Calculated properties

Compound, Case, Method, Remark, E_B(Mg 2p3/2) − E_B(substrate Mg 2p3/2) [eV], ΔBE_initial(Mg 2p3/2) vs. substrate peak [eV], Mg 2p3/2 final-state shift vs. the substrate line [eV]
bare MgO(100), "surface Mg atom (bonded to 5 O, and to F of the adsorbate; level with the adsorbate-free surface's top heavy atom; one of 3 alike) beside intact adsorbed hexafluorobutadiene, coverage 0.71 per nm²", r2SCAN ΔSCF on r2SCAN+rVV10 geometries, "its lab check passed, but had no case like this; at best metastable, as a reacted form is lower", 0.92, 0.67, 0.25